First-principles data

Q: What does GGA-PBEsol give for ordered HfGe0.5Si1.5 (C2, no. 5)?
A: The shortest distance between two atoms is 2.621 Å.

Q: What does r²SCAN give for Cd6SeS5 (Cm)?
A: The mean distance from Se to its 4 nearest neighbours is 2.640 Å and the mean distance from S to its 4 nearest neighbours is 2.549 Å.

Q: What does revPBE give for rock-salt titanium mononitride?
A: The density of states within about 0.2 eV of the Fermi level is 0.406 states/eV per atom and the mean Fermi velocity is 7.281 10⁵ m/s.

Q: What does HSE give for the ordered In0.5Al0.5As0.5Sb0.5 (11-20) surface (P3m1, no. 156) (film 8.6 angstroms in thickness)?
A: The electron affinity is 3.60 eV.

Q: What does GGA-PBEsol give for a two-dimensional (2D) nanosheet of NbWTe2S2?
A: The energy of mixing from NbWS4 and NbWTe4 as such sheets is -9.202 meV/atom.

Task: estimate the PET-OMAD-S (machine-learned potential) result for a neutral S vacancy (next to 2 Nb and 1 Re) in a sheet of NbMoReS6 (27-atom cell, from the pure elements).
Answer: defect formation energy 2.32 eV

Task: estimate the r²SCAN result for the ordered In0.5Al0.5N (010) surface (Pna2_1, no. 33) (film 10.0 angstroms in thickness).
Answer: ionization potential 5.66 eV

Task: estimate the LDA result for the VNbO4 (100) surface (P-42_1m, no. 113) (film 4.7 angstroms in thickness).
Answer: work function 5.24 eV

Q: What does r²SCAN give for the (0001) surface of Pt2Bi3Sb (R-3) (4.0 Å film) (remark: doubtful)?
A: The density of states within about 0.2 eV of the Fermi level is 0.322 states/eV per atom.

When bulk CdS (sphalerite, F-43m) is measured, the band gap is 2.42 eV (298 K).
Task: estimate the PW91 result for the zinc-blende cadmium(II) sulfide (110) surface (film 12.5 angstroms in thickness).
Answer: calculated smallest direct gap 1.485 eV

Task: estimate the GGA-PBEsol result for the TiTaC2 (10-10) surface (R-3m, no. 166) (film 4.5 angstroms in thickness).
Answer: surface energy 4.46 J/m²

Task: estimate the PET-OMat-S (machine-learned potential) result for CoMnP2 (Pmn21).
Answer: volume 11.5 Å³ per atom